compound, space group, case, theory, remark, magnetic moment per atom [μB/atom]
AuRh, No. 141, -, DFT (LDA), -, 0.1
ReCl6, No. 162, "(0001) biaxial strain, ε = +1%", PBEsol+SOC, -, 0.1
WNb2TiSe8, No. 25, -, BEEF-vdW, doubtful, 0.1
Pt3NiSrS5O3, No. 8, -, DFT (r2SCAN), -, 0.2
PtCo3B2, Fmm2, -, DFT (LDA), -, 0.4
EuHCl, No. 129, -, MVS, -, 2.3
Co2Nb, No. 194, -, hybrid DFT (HSE06), -, 1.6
Bi2NiMn6, No. 189, "(10-10) biaxial strain, ε = -1%", optB88-vdW, doubtful, 0.0